Computed values

A recoiling Ge atom in SiGe in F-43m (bonded to 4 Si, 144-atom cell at 0 K, kicked along [-0.2 -1 -0.57], 29° from pointing at a bonded neighbour, on a line that passes 1.2 Å from the Si atom 2.1 Å ahead) was studied in r2SCAN molecular dynamics (remark: not checked against measurements; from the kinematics of one head-on collision with a free atom), where its minimum H ion energy to give the threshold recoil (for any lasting damage) equals 400 eV, its minimum He ion energy to give the threshold recoil (for any lasting damage) equals 109 eV, its minimum B ion energy to give the threshold recoil (for any lasting damage) equals 47.9 eV, its minimum F ion energy to give the threshold recoil (for any lasting damage) equals 32.9 eV, its minimum Ar ion energy to give the threshold recoil (for any lasting damage) equals 23.6 eV and its minimum As ion energy to give the threshold recoil (for any lasting damage) equals 21.6 eV.

A primary Si recoil in SiO2 (α-quartz type, PKA coordinated by 4 O, 180-atom supercell, 0 K, recoil direction [-0.76 1 -0.24 0.7], 9° from the direction to a bonded neighbor, impact parameter 0.2 Å with the O atom 1.6 Å ahead) was studied in r2SCAN molecular dynamics (remark: this method missed its lab check in oxides; from the kinematics of one head-on collision with a free atom), where its minimum H ion energy to give the threshold recoil (for any lasting damage) equals 212 eV, its minimum He ion energy to give the threshold recoil (for any lasting damage) equals 65.0 eV, its minimum B ion energy to give the threshold recoil (for any lasting damage) equals 35.4 eV, its minimum F ion energy to give the threshold recoil (for any lasting damage) equals 29.5 eV, its minimum Ar ion energy to give the threshold recoil (for any lasting damage) equals 29.3 eV and its minimum As ion energy to give the threshold recoil (for any lasting damage) equals 35.8 eV.